Simulation summary

Crystal, Symmetry, Method, Result
rhombohedral Ce3DyRb4S8, "R-3m, #166", r²SCAN+rVV10, net magnetisation (Dy-4f moments not included) 1 μB per formula unit; magnetic polarization J without the 4f moments of dysprosium 0.025 T
hexagonal DyGdH2I4, "P-6m2, #187", r²SCAN+rVV10, net magnetisation (Dy-4f moments not included) 0.00 μB per formula unit
orthorhombic Br2DyGdS2, "Pmm2, #25", r²SCAN+rVV10, net magnetisation (Dy-4f moments not included) 0.00 μB per formula unit
rhombohedral CeDyN2, "R-3m, #166", r²SCAN, net magnetisation (Dy-4f moments not included) 0.00 μB per formula unit
Li2GdDyF8, I-4, r²SCAN, net magnetisation (Dy-4f moments not included) 7 μB per formula unit; magnetic polarization J without the 4f moments of dysprosium 0.56 T